DFT results

When a film of tetragonal MoSi2 (001) on orthorhombic BaTiO3 (100) is calculated with r2SCAN+rVV10 with HSE06 band edges (remark: this method failed a lab check: a barrier's change between two metals on one substrate), the n-type barrier height is 0.15 eV and the p-type barrier height is 3.36 eV.
We ran r2SCAN on a-Al2O3 with an Al3In overlayer (remark: a learned potential made the glass; this method failed a lab check: effective work function on HfO₂) and found that its WF_eff is 3.687 eV.
When a-ZrO2 with a crystalline Ni3Re overlayer, interfacial oxygen 7 nm⁻² is calculated with r2SCAN (remark: a learned potential made the glass), the electrode work function (WF) after interface cleavage is 6.151 eV and the unrelaxed work of separation is 2.269 J m-2.
We ran r2SCAN+rVV10 on cubic ScPd3 (110) grown on hexagonal CaTa4O11 (11-20) and found that its shortest film–substrate distance is 2.01 Å and its interfacial dipole energy is -1.60 eV.
When the Sn (100)/TiO2 (101) (anatase structure) interface is calculated with r2SCAN+rVV10 (remark: this method failed a lab check: a work of adhesion's change between two substrates), the ideal work of separation (W_sep) is 0.44 J m-2, the work of adhesion W_ad (at most 2γ_metal) is 0.44 J m-2 and the angle of contact is 105 degrees.
When the YSn3/InP (110) interface is calculated with r2SCAN with HSE06 band edges (remark: this method failed its lab check), the n-type barrier height is 0.30 eV and the p-type barrier height is 1.04 eV.
We ran r2SCAN with hybrid band edges on a-Si0.7Ge0.3O2 in contact with 4H-SiC (remark: a learned potential made the glass; this method failed a lab check: barrier for electrons) and found that its CBO (insulator minus the semiconductor) is 1.946 eV.
When VIr on β-Ga2O3(100) is calculated with r2SCAN with HSE06 band edges (remark: this method failed its lab check), the n-type barrier height is 0.39 eV and the p-type barrier height is 3.80 eV.
When P63/mmc Hf(10-10) on I4/m CsAgO(100) is calculated with r2SCAN+rVV10 (remark: this method failed a lab check: work of separation), the separation work is 2.16 J m-2.
We ran r2SCAN on MgMn on amorphous Al2O3 (remark: a learned potential made the glass; this method failed a lab check: effective work function on HfO₂) and found that its WF_eff is 3.355 eV.
When amorphous Tm0.7La0.3O1.29N0.14 on GaN is calculated with dielectric-dependent PBE0 (remark: a learned potential made the glass; 4f levels left out), the calculated E_g,ins is 4.191 eV.
When a-MgZnO2 in contact with 4H-SiC is calculated with dielectric-dependent PBE0 (remark: a learned potential made the glass), the calculated E_g,ins is 4.029 eV.